DFT results

crystal  space group  method  calculated minimum direct band gap [eV]
silver cadmium oxide (Ag2CdO2)  P4_12_12  HSE06 hybrid DFT  1.12
NaGeTaO5  C2/c  GGA-PBE  3.39